Pt2Rh (space group P-3m1, trigonal), (0001)-oriented surface, 13.6-Å-thick slab by GGA-PBE -> density of states N(E) averaged over approximately E_F ± 0.2 eV 2.049 states/eV per atom
CoNi3 (space group I4/mmm, tetragonal), (100)-oriented surface, 6.9-Å-thick slab by GGA-PBEsol -> E_surf 2.7 J m-2